BaIrInSn (#160) by DFT-r2SCAN → atomic volume 28.4 A^3/atom
K2Tl2CdCl6 (C2/m) by r2SCAN+rVV10 → atomic volume 30.9 A^3/atom
Pd3Zn8 (C2/m) by DFT-r2SCAN → atomic volume 13.9 A^3/atom
La2O (P4/mmm) by DFT-r2SCAN → atomic volume 23.1 A^3/atom
LaCuZnGe2 (#119) by DFT-r2SCAN → atomic volume 18.8 A^3/atom
Na6ZnSi2 (C2/m) by DFT-r2SCAN → atomic volume 24.3 A^3/atom
Na3Sc2RhO6 (#12) by DFT-r2SCAN → atomic volume 11.2 A^3/atom
V6Mo5Al (#71) by DFT-r2SCAN → atomic volume 14.3 A^3/atom
NaIn2PaTe4 (#10) by r2SCAN+rVV10 → atomic volume 32.6 A^3/atom
CaAu5 (#216) by DFT-r2SCAN → atomic volume 19.7 A^3/atom
Hf2Ta2AlC3 (P63/mmc) by DFT-r2SCAN → atomic volume 13.4 A^3/atom
C8H18Cl3O5Pr (#2) by r2SCAN+rVV10 → atomic volume 9.9 A^3/atom
Pd4CuAu (#123) by DFT-r2SCAN → atomic volume 14.8 A^3/atom
HfVN (P4/nmm) by DFT-r2SCAN → atomic volume 12.4 A^3/atom
Ca2Ir3Ga5 (Ibam) by DFT-r2SCAN → atomic volume 18.0 A^3/atom
RbBa4P3O (#140) by r2SCAN+rVV10 → atomic volume 29.6 A^3/atom